First-principles data

Crystal; Symmetry; Case; Theory; Mean Bader charge on 3 Ge atoms at 2.7 Å from the defect centre [e]; Mean Bader charge on 3 Ge atoms at 3.3 Å from the defect centre [e]; Mean Bader charge on 5 Ge atoms at 4.0 Å from the defect centre [e]; Mean Bader charge on 3 Ge atoms at 4.8 Å from the defect centre [e]
diamond-cubic germanium; Fd-3m, #227; substitutional B atom adjacent to a substitutional Sn atom (BGe–SnGe), using measured cell parameters, net charge -1; r2SCAN meta-GGA; 0.12; -0.11; -0.01; -0.01